tetragonal AgCuZnSnTe4 [I-4], vacant Te site, growth conditions most conducive to defect formation by r2SCAN+rVV10 with HSE06 band edges (remark: further charges may be stable) -> formation energy with Fermi level at valence band top (charge 0) 1.76 eV